Calculated properties

DFT-r2SCAN predicts that ScCo3Al4 (Im-3m) (remark: doubtful: the cell and its end members may not have kept one structure) has a mixing enthalpy with respect to Pm-3m ScAl and Pm-3m CoAl of 378.3 meV per atom.